Ca2Mg6Sn3 [P-62m] by r2SCAN => real part of the dielectric function at 633 nm 8.7, imaginary part of the dielectric function at 633 nm 26
MnCaN₃ [Cmcm, No. 63] by r2SCAN => real part of the dielectric function at 633 nm 4.7, imaginary part of the dielectric function at 633 nm 15
quaternary Heusler MnCoNiSn [F-43m] by r2SCAN => real part of the dielectric function at 633 nm 2.3, imaginary part of the dielectric function at 633 nm 21
Ca2PdCu4As3 [P-4m2] by r2SCAN => real part of the dielectric function at 633 nm 5.1, imaginary part of the dielectric function at 633 nm 17